DFT results

B2GP-PLYP-D3(BJ)//ωB97X-D3(BJ) run on electron-impact ion-pair formation from gas-phase IrO₂Br giving IrO₂⁺ and Br⁻ (remark: not checked against measurements) finished: thermochemical threshold energy at 0 K = 10.11 eV
r2SCAN-D4//ωB97X-D3(BJ) run on dissociative electron attachment to gas-phase PtOBr yielding PtBr⁻ + O (remark: not checked against measurements; includes a large, rough spin-orbit shift; a ground state's spin is unsure) finished: thermochemical threshold energy at 0 K = 2.32 eV
B2GP-PLYP-D3(BJ)//ωB97X-D3(BJ) run on the gas-phase ion-pair formation e⁻ + MoCl4(NEtMe) → MoCl4⁻ + NEtMe⁺ (rearranged) + e⁻ (remark: not checked against measurements) finished: thermochemical threshold energy at 0 K = 4.63 eV
ωB97M-V//ωB97X-D3(BJ) run on dissociative electron attachment to gas-phase RuOF yielding RuF⁻ + O (remark: not checked against measurements; a ground state's spin is unsure) finished: thermochemical threshold energy at 0 K = 3.77 eV
r2SCAN-D4//ωB97X-D3(BJ) run on BH₂⁺ + NH₂ + 2e⁻ channel in electron ionization of gas-phase BH₂(NH₂) (remark: not checked against measurements) finished: thermochemical threshold energy at 0 K = 14.33 eV
CCSD(T)//ωB97X-D3(BJ) run on gas-phase dissociative electron attachment e⁻ + GeMe2F → GeMe2⁻ + F (remark: not checked against measurements) finished: thermochemical threshold energy at 0 K = 3.81 eV
CCSD(T)//ωB97X-D3(BJ) run on ionizing collision of an electron with a free TeOF molecule producing TeF + O⁺ + 2e (remark: not checked against measurements) finished: thermochemical threshold energy at 0 K = 17.43 eV
B2GP-PLYP-D3(BJ)//ωB97X-D3(BJ) run on electron-impact ion-pair formation from gas-phase SiF₂(NH₂) giving SiF(NH₂)⁺ and F⁻ (remark: not checked against measurements) finished: thermochemical threshold energy at 0 K = 10.41 eV
ωB97M-V//ωB97X-D3(BJ) run on gas-phase dissociative ionization e⁻ + SiH2F(NsBu2) → SiH2(NsBu2)⁺ + F + 2 e⁻ (remark: not checked against measurements) finished: thermochemical threshold energy at 0 K = 12.55 eV
B2GP-PLYP-D3(BJ)//ωB97X-D3(BJ) run on gas-phase ion-pair formation e⁻ + i-C3F7CN → (CF3)2CCN⁺ + F⁻ + e⁻, parent molecule: heptafluoroisobutyronitrile (remark: not checked against measurements) finished: thermochemical threshold energy at 0 K = 11.68 eV
B2GP-PLYP-D3(BJ)//ωB97X-D3(BJ) run on gas-phase dissociative ionization e⁻ + CoCl2(NHMe2) → CoCl2⁺ + HNMe2 + 2 e⁻ (remark: not checked against measurements) finished: thermochemical threshold energy at 0 K = 11.98 eV
ωB97M-V//ωB97X-D3(BJ) run on the gas-phase dissociative electron attachment e⁻ + RuMeF2 → RuF2 + CH3⁻ (remark: not checked against measurements) finished: thermochemical threshold energy at 0 K = 1.92 eV
r2SCAN-D4//ωB97X-D3(BJ) run on gas-phase dissociative electron attachment e⁻ + GeMe3(NEt2) → GeMe2(NEt2)⁻ + CH3 (remark: not checked against measurements) finished: thermochemical threshold energy at 0 K = 1.74 eV
ωB97M-V//ωB97X-D3(BJ) run on the gas-phase ion-pair formation e⁻ + AsF2Cl → AsFCl⁺ + F⁻ + e⁻ (remark: not checked against measurements) finished: thermochemical threshold energy at 0 K = 10.17 eV
B2GP-PLYP-D3(BJ)//ωB97X-D3(BJ) run on gas-phase dissociative ionization e⁻ + InMe(NMe2) → InMe⁺ + NMe2 + 2 e⁻ (remark: not checked against measurements) finished: thermochemical threshold energy at 0 K = 8.39 eV
B2GP-PLYP-D3(BJ)//ωB97X-D3(BJ) run on the gas-phase ion-pair formation e⁻ + MnCpF → MnCp⁺ + F⁻ + e⁻ (remark: not checked against measurements) finished: thermochemical threshold energy at 0 K = 8.82 eV